Simulation summary

bare ruthenium (0001) substrate, band of the C-H stretch of CH3 bonded to N (the 2nd highest in wavenumber of 7 such; 2 modes per cell) at the reacting site after the step Ta(NMe2)5 → Ta(NMe2)4* + NMe2*, 1.0 nm² cell | r2SCAN+rVV10 (remark: such values missed their lab check in r2SCAN+rVV10; the product may have lower forms) | harmonic wavenumber of the band's lowest mode 3108 cm-1 | harmonic wavenumber of the band's highest mode 3131 cm-1
OH-terminated α-cristobalite SiO2(101) with 4.9 single Si-OH groups per nm², band of the Si-O stretch of OH bonded to Si (mixed with the motion of the slab's own bonds; the higher in wavenumber of 2 such; 2 modes per cell) at the reacting site after the step O-SiMe3* + SiH2Cl2 → O-SiH2Cl* + SiMe3Cl (earlier: SiMe3(NMe2) binds at O-H and loses NMe2 as HNMe2), 1.6 nm² cell | r2SCAN+rVV10 (remark: such values missed their lab check in r2SCAN+rVV10; the product may have lower forms) | harmonic wavenumber of the band's lowest mode 951 cm-1 | harmonic wavenumber of the band's highest mode 959 cm-1